First-principles data

Task: estimate the optB88-vdW result for LaPd2Sb2 (P4/nmm) (+1% biaxial strain in the (100) plane).
Answer: electronic DOS in a window of about ±0.2 eV centered on the Fermi energy 0.401 states/eV per atom, elastic strain energy 0.851 meV/atom and average of the two in-plane principal stresses (tension taken as positive) 0.665 GPa

Q: What does PBE+D3(BJ) give for In2O (Pn-3m)?
A: The mean atomic volume is 22 Å^3/atom.

Q: What does Stillinger-Weber (force field) give for CdHgZnS3 (P3m1) (-3.6% biaxial strain parallel to (0001)) (remark: without LO-TO splitting)?
A: The highest-frequency Γ mode without LO–TO splitting is 459 cm^-1.

Task: estimate the r2SCAN+rVV10 result for Mg2Pd3O8 (P63mc) (under +3.38% shear between [1-100] and [0001]) (remark: doubtful: the k-points may have missed a band edge, or a crossing of bands).
Answer: effective mass of electrons 1.44 m_e

Task: estimate the HSEsol result for YGaAl2N4 (P3m1) (ε_[0001] = -3%, uniaxial).
Answer: calculated minimum vertical band gap 3.605 eV

Q: What does MACE-MPA-0 (machine-learned potential) give for NbSiC2 (P3m1)?
A: The enthalpy of formation is 0.1 eV/atom.

Q: What does PET-OMat-S (machine-learned potential) give for ordered CoNiSi0.5Ge0.5 (Pm) (ε_[001] = -0.75%, uniaxial)?
A: The elastic strain energy is 0.423 meV/atom and the longitudinal stress in uniaxial tension (+) or compression (−) is -1.610 GPa.

Task: estimate the MACE-MPA-0 (machine-learned potential) result for ordered Hf0.5Ti0.5GeO4 (Cm).
Answer: enthalpy of formation -2.6 eV/atom

Q: What does PBE give for Al2BN3 (P3m1) (at 8 GPa)?
A: The hole effective mass (harmonic mean over directions) is 0.863 m_e.

Q: What does GFN1-xTB (tight binding) give for ordered CoGe0.25Si0.75 (R3) (ε_[0001] = +1%, uniaxial)?
A: The mean atomic volume is 12 Å^3/atom.

Task: estimate the optB88-vdW result for Nb3Co (Pm-3n).
Answer: electronic DOS in a window of about ±0.2 eV centered on the Fermi energy 0.909 states/eV per atom

Q: What does rev-vdW-DF2 give for CrCo3Tl2Se4 (P-4m2) (under +2.4% shear between [110] and [001]) (remark: doubtful)?
A: The electronic DOS in a window of about ±0.2 eV centered on the Fermi energy is 0.517 states/eV per atom, the spin polarisation near the Fermi level is 40.46 %, the largest local magnetic moment (spin contribution) is 2.591 μ_B, the elastic strain energy is 0.606 meV/atom and the shear component of the stress tensor is 0.400 GPa.